InGaCr₂O₆ [No. 146] was studied in r2SCAN+U and HSE06, where its longitudinal piezoelectric e constant maximised over direction equals 0.78 C m⁻², its longitudinal d_max equals 4.0 pC/N, its highest shear-mode piezoelectric charge coefficient equals 5.7 pC/N, its magnitude of the hydrostatic piezoelectric coefficient d_h equals 1.1 pC/N, its maximum longitudinal piezoelectric voltage coefficient equals 31.4 mV m/N and its maximum k_t² equals 1.6 %.